We ran DFT-r2SCAN on rhombohedral In$_{2}$Pd$_{3}$Mg$_{2}$ [No. 166] and found that its electrons per atom (filled shells, Pd 4d) is 9.5, its band centre from the Fermi level (filled shells, Pd 4d) is -3.23 eV, its electrons per atom (filled shells, In 5s) is 1.2, its band centre from the Fermi level (filled shells, In 5s) is -5.96 eV, its electrons per atom (filled shells, In 5p) is 2.4 and its band centre from the Fermi level (filled shells, In 5p) is -3.11 eV.